Within rev-vdW-DF2, CH3NH2 on Ru(10-15) (remark: this method missed its lab check) is found to have an adsorption energy E_ads (negative = bound) of -1.55 eV and a ΔEf (vs. CH4(g), NH3(g), H2(g)) of -0.51 eV.